{"formula": "ordered MoS0.5Se1.5", "case": "freestanding sheet", "xc": "r²SCAN+D3(BJ)", "remark": "doubtful", "ionisation energy [eV]": 5.85}
{"formula": "ordered MoSe0.5Te1.5", "case": "neutral vacant tellurium site (site 2 of 3) in a sheet, calculated in a cell of 36 atoms", "xc": "r²SCAN", "D(E) averaged from about 0.4 eV below to about 0.4 eV above EF [states/eV per atom]": 0.248}
{"formula": "KTl", "sg": "Cmce", "xc": "HSE06", "computed largest energy gap near the Fermi level [eV]": 0.353, "computed HOMO-LUMO gap [eV]": 0.353}
{"formula": "Ti2ZnSn", "sg": "#139", "case": "(100)-oriented surface, 6.0 Å slab", "xc": "r²SCAN", "electron work function [eV]": 4.02}
{"formula": "MoRuIrO6", "sg": "P3m1", "xc": "r²SCAN+rVV10", "remark": "doubtful: it includes the strain energy of another functional's geometry", "formation energy from the elements [eV per atom]": -1.21}
{"formula": "CaRhP", "sg": "#109", "case": "(100)-oriented surface, 8.2 Å slab", "xc": "r²SCAN", "electron work function [eV]": 3.24}
{"formula": "Hf2Cu2SnSiAs2", "sg": "P-4m2", "xc": "r²SCAN", "cell length a [Å]": 3.751, "unit-cell parameter c [Å]": 9.645, "theoretical density [g cm⁻³]": 9.552, "average nearest-neighbor distance ⟨dNN⟩ [Å]": 2.622, "mean interatomic distance between arsenic and its 8 nearest neighbouring atoms [Å]": 2.659}
{"formula": "Rb2NiS2", "sg": "#71", "case": "(100)-oriented surface, 10.3 Å slab", "xc": "HISS", "computed lowest direct band-gap energy E_dir [eV]": 1.248}
{"formula": "NbNi", "sg": "#123", "case": "(101)-oriented surface, 13.2 Å slab", "xc": "HSE12s", "computed energy gap [eV]": 0.00}
{"formula": "CdZn2Te3", "sg": "C2221", "case": "Ga substituting for Zn (site 2 of 2), 1 in 8", "xc": "r²SCAN", "substitution energy E_sub [eV]": 1.18}
{"formula": "Pt3Cu", "sg": "R-3m", "case": "(11-20) surface, 5.4 Å film", "xc": "optPBE-vdW", "remark": "doubtful: it includes the strain energy of another functional's geometry", "surface energy σ [J m-2]": 2.02}
{"formula": "YAu4Sn", "sg": "P4/mmm", "case": "(110) surface, 10.3 Å film", "xc": "r²SCAN", "average nearest-neighbor distance ⟨dNN⟩ [Å]": 2.952, "extent of the slab's atomic coordinates along the surface normal [Å]": 8.019, "shortest nearest-neighbor distance [Å]": 2.924}